Calculated properties

Pb$_7$S$_5$Se$_2$ in P$\bar{1}$ / WC (remark: doubtful: it includes the strain energy of another functional's geometry) / formation energy -0.62 eV per atom